DFT results

Mg2ZnAs2 (P3m1)
functional: DFT-r2SCAN
ionisation energy of a hydrogen-like donor: 5.1 meV
aB* of a hydrogen-like donor: 52.8 Å
effective static dielectric constant seen by a point charge: 26.3

BaSn3S4 (Pm)
functional: r²SCAN+rVV10
ionisation energy of a hydrogen-like donor: 11.4 meV
aB* of a hydrogen-like donor: 25.3 Å
effective static dielectric constant seen by a point charge: 23.8

BaSr3O4 (Pm-3m)
functional: DFT-r2SCAN
ionisation energy of a hydrogen-like donor: 14.8 meV
aB* of a hydrogen-like donor: 15.2 Å
effective static dielectric constant seen by a point charge: 30.6

orthorhombic Ba₂YGaTe₅ (No. 36)
functional: r²SCAN+rVV10
ionisation energy of a hydrogen-like donor: 19.2 meV
aB* of a hydrogen-like donor: 26.2 Å
effective static dielectric constant seen by a point charge: 14.0